DFT results

Formula, Space group, System, Method, Remark, Transition level above valence band (+3/+1) [eV], Transition level below conduction band (+3/+1) [eV], Transition level above valence band (+1/-1) [eV], Transition level below conduction band (+1/-1) [eV]
ZrO2, P42/nmc, interstitial F, r2SCAN with HSE06 band edges, a lower state may be missing; the host's gap may be too narrow; the carriers probably lie mostly on the host's atoms, 1.45, 4.26, 1.96, 3.75